We ran HSE06 (partly with r2SCAN force constants) + T-matrix on H incorporated on the C sublattice in 4H-silicon carbide (space group P63mc, no. 186) (4H polytype, H displaced from the quasi-cubic C site, q = +1) (remark: not checked against measurements; the defect's scattering is probably a little low; a weak resonance can come from the cell's size; from a small supercell, whose images affect the defect strongly; rough, as an atom is too loosely held to be harmonic) and found that its frequency of resonant phonon scattering is 3.5 THz.